DFT results

Y6NiBi2 (space group P-62m) by r2SCAN+rVV10 -> total magnetic moment per atom 0.49 Bohr magnetons per atom